DFT-HSE06 gives As on Ga's site with added H near the interface of Al2O3 on As-terminated In0.5Ga0.5As(001) (5.5 Å deep in In0.5Ga0.5As, interface 1, top As-terminated In0.5Ga0.5As(001)/Al2O3 interface) (remark: one site in one model; this method missed its lab check) an isotropic As-75 hyperfine coupling of the atom with the most spin (charge state 0) of 283.6 MHz.

DFT-HSE06 predicts that a near-interface H_i at the GaAs(110)/HfO2 interface (6.2 Å into the GaAs from interface 2, the lower (110) face of GaAs against HfO2, bonded to 1 As + 1 Ga at charge +1, bonded to 1 Ga at charge -1) (remark: one site in one model; this method missed its lab check) has an isotropic As-75 hyperfine coupling of the atom with the most spin (charge state 0) of 242.7 MHz.

DFT-HSE06 gives an As dangling bond (backed by two Ga) with Se in place of the As near the interface of Al2O3 on As-terminated GaAs(001) (0.7 Å deep in GaAs, interface 1, top As-terminated GaAs(001)/Al2O3 interface) (remark: one site in one model; this method missed its lab check) an isotropic As-75 hyperfine coupling of the atom with the most spin (charge state +1) of 123.4 MHz.